Q: What does DFT (r2SCAN) give for orthorhombic MnPtSi (space group Pnma)?
A: The volume is 14.5 Å³ per atom.